Pt2SmSi2 (P4/nmm, No. 129)
functional: DFT (r2SCAN)
shear modulus: 51.4 GPa
Young's modulus: 140 GPa
Poisson ratio: 0.36
density: 11.3 g/cm³
hydrostatic bulk modulus: 164 GPa
universal anisotropy index: 1.7

Pd6RhTa (I4/mmm, No. 139)
functional: DFT (r2SCAN)
shear modulus: 82.0 GPa
Young's modulus: 217 GPa
Poisson ratio: 0.32
density: 12.8 g/cm³
hydrostatic bulk modulus: 206 GPa
universal anisotropy index: 0.72

HfRhPdCu (Pmmm)
functional: DFT (r2SCAN)
shear modulus: 87.6 GPa
Young's modulus: 229 GPa
Poisson ratio: 0.31
density: 12.6 g/cm³
hydrostatic bulk modulus: 195 GPa
universal anisotropy index: 0.38

CuRh2Si (Fm-3m, No. 225)
functional: DFT (r2SCAN)
shear modulus: 87.2 GPa
Young's modulus: 234 GPa
Poisson ratio: 0.34
density: 9.92 g/cm³
hydrostatic bulk modulus: 248 GPa
universal anisotropy index: 0.08

Ti2Ni2GaBi (I-42d)
functional: DFT (r2SCAN)
shear modulus: 71.9 GPa
Young's modulus: 182 GPa
Poisson ratio: 0.27
density: 8.15 g/cm³
hydrostatic bulk modulus: 131 GPa
universal anisotropy index: 0.00

Rh4HfMg3 (P4/mmm, No. 123)
functional: DFT (r2SCAN)
shear modulus: 75.0 GPa
Young's modulus: 192 GPa
Poisson ratio: 0.28
density: 9.00 g/cm³
hydrostatic bulk modulus: 145 GPa
universal anisotropy index: 0.02

GaSc2 (P6_3/mmc, No. 194)
functional: DFT (r2SCAN)
shear modulus: 46.4 GPa
Young's modulus: 116 GPa
Poisson ratio: 0.25
density: 4.35 g/cm³
hydrostatic bulk modulus: 77.2 GPa
universal anisotropy index: 0.48

RhTa8 (I4/mmm, No. 139)
functional: DFT (r2SCAN)
shear modulus: 67.8 GPa
Young's modulus: 184 GPa
Poisson ratio: 0.36
density: 16.4 g/cm³
hydrostatic bulk modulus: 216 GPa
universal anisotropy index: 0.08

La2CuBi4 (P-4m2)
functional: r²SCAN+rVV10
shear modulus: 32.5 GPa
Young's modulus: 82.7 GPa
Poisson ratio: 0.27
density: 9.46 g/cm³
hydrostatic bulk modulus: 59.5 GPa
universal anisotropy index: 0.35

Bi2P4O13 (C2/c, No. 15)
functional: DFT (r2SCAN)
shear modulus: 35.8 GPa
Young's modulus: 87.2 GPa
Poisson ratio: 0.22
density: 4.70 g/cm³
hydrostatic bulk modulus: 49.4 GPa
universal anisotropy index: 0.83

CuAgF6 (R-3, No. 148)
functional: DFT (r2SCAN)
shear modulus: 29.5 GPa
Young's modulus: 67.7 GPa
Poisson ratio: 0.15
density: 4.75 g/cm³
hydrostatic bulk modulus: 27.3 GPa
universal anisotropy index: 4.1

SnZrCrO6 (P4_2nm, No. 102)
functional: r²SCAN+U
shear modulus: 91.9 GPa
Young's modulus: 242 GPa
Poisson ratio: 0.32
density: 5.76 g/cm³
hydrostatic bulk modulus: 219 GPa
universal anisotropy index: 1.5

SnMo2Ti (Ama2, No. 40)
functional: DFT (r2SCAN)
shear modulus: 90.4 GPa
Young's modulus: 235 GPa
Poisson ratio: 0.30
density: 8.91 g/cm³
hydrostatic bulk modulus: 194 GPa
universal anisotropy index: 0.32

Ti3RhIr2 (Cmmm)
functional: DFT (r2SCAN)
shear modulus: 78.1 GPa
Young's modulus: 211 GPa
Poisson ratio: 0.35
density: 11.8 g/cm³
hydrostatic bulk modulus: 232 GPa
universal anisotropy index: 0.29

Cr2NdB6 (Immm, No. 71)
functional: DFT (r2SCAN)
shear modulus: 187 GPa
Young's modulus: 429 GPa
Poisson ratio: 0.15
density: 6.07 g/cm³
hydrostatic bulk modulus: 201 GPa
universal anisotropy index: 0.18

Mo5NbTa6 (Cmmm, No. 65)
functional: DFT (r2SCAN)
shear modulus: 62.3 GPa
Young's modulus: 171 GPa
Poisson ratio: 0.37
density: 13.6 g/cm³
hydrostatic bulk modulus: 228 GPa
universal anisotropy index: 0.55

ZnAg2Mg (I-4m2, No. 119)
functional: DFT (r2SCAN)
shear modulus: 26.8 GPa
Young's modulus: 72.9 GPa
Poisson ratio: 0.36
density: 7.62 g/cm³
hydrostatic bulk modulus: 85.9 GPa
universal anisotropy index: 10

Ba2PdF6 (Cmce)
functional: DFT (r2SCAN)
shear modulus: 16.4 GPa
Young's modulus: 45.2 GPa
Poisson ratio: 0.37
density: 5.01 g/cm³
hydrostatic bulk modulus: 60.0 GPa
universal anisotropy index: 0.37

TiCrAlC (P63mc)
functional: DFT (r2SCAN)
shear modulus: 122 GPa
Young's modulus: 282 GPa
Poisson ratio: 0.16
density: 4.62 g/cm³
hydrostatic bulk modulus: 136 GPa
universal anisotropy index: 0.04

Cu2AgF6 (P2_1/c, No. 14)
functional: DFT (r2SCAN)
shear modulus: 21.8 GPa
Young's modulus: 59.0 GPa
Poisson ratio: 0.35
density: 5.11 g/cm³
hydrostatic bulk modulus: 66.5 GPa
universal anisotropy index: 3.1

CuCoZr4As2 (Pm, No. 6)
functional: DFT (r2SCAN)
shear modulus: 81.6 GPa
Young's modulus: 205 GPa
Poisson ratio: 0.26
density: 7.40 g/cm³
hydrostatic bulk modulus: 140 GPa
universal anisotropy index: 0.35

Sn3PtLa4 (Pmm2, No. 25)
functional: DFT (r2SCAN)
shear modulus: 24.8 GPa
Young's modulus: 65.6 GPa
Poisson ratio: 0.32
density: 7.49 g/cm³
hydrostatic bulk modulus: 61.0 GPa
universal anisotropy index: 0.85

ZnC4N2H4I2 (P2_1/m, No. 11)
functional: r²SCAN+rVV10
shear modulus: 5.3 GPa
Young's modulus: 13.7 GPa
Poisson ratio: 0.31
density: 3.11 g/cm³
hydrostatic bulk modulus: 11.6 GPa
universal anisotropy index: 4.8

Ti3CSb (Cmcm)
functional: DFT (r2SCAN)
shear modulus: 74.0 GPa
Young's modulus: 190 GPa
Poisson ratio: 0.28
density: 6.03 g/cm³
hydrostatic bulk modulus: 138 GPa
universal anisotropy index: 1.3